{"compound": "In3Pd4Sn3", "space_group": "#156", "method": "PET-OMat-S (machine-learned potential)", "min. optical phonon freq. at Γ (imag. as negative) [cm⁻¹]": 45.53}